First-principles data

compound & symmetry & case & theory & remark & result & observed \\
\hline
PbGe₃Te₄ & R3m, rhombohedral & - & BEEF-vdW & - & atomic volume 32.9 Å³/atom & - \\
Sr₃Al₂O₆ (tristrontium aluminate) & I4/mmm, tetragonal & - & r²SCAN & - & formation energy from the elements -3.22 eV/atom & Sr3Al2O6 (Pa-3): formation enthalpy = -3544.7 kJ/mol (298 K) \\
In2Al5As6Sb & R3m & +0.75% uniaxial strain along [1-100] & r²SCAN & - & mean lateral strain ε_lat -0.183 % & - \\
Sc3CoAl3Ge2 & P-62m & - & HSE & - & atomic volume 16.7 Å³/atom & - \\
TaPbSe2 & P63/mmc & - & BEEF-vdW & - & DOS within ~0.2 eV of EF 0.470 states/eV per atom & - \\
C5H4N2O2 & P21/m & at 2 GPa & MS0 & - & calculated smallest direct gap 3.337 eV & - \\
TiNbCo2Cu & Ama2 & - & HISS & doubtful: it includes the strain energy of another functional's geometry & total-energy difference E − E(ordered Pmc21) 0.483 meV per atom & - \\
anatase titanium(IV) oxide & - & - & MS1 & - & energy relative to the Pbcn phase -22.76 meV per atom & - \\